Simulation summary

At the r2SCAN level, the B_C–H complex near the interface between SiO2 and the polar faces of 4H-SiC (1.3 Å into the 4H-SiC from interface 1, the Si face, (0001), of 4H-SiC against SiO2) (remark: one site in one model; shallow levels aren't counted; its depth differs with its charge) shows a stable charge across the gap of 4H-SiC of 0.00 e.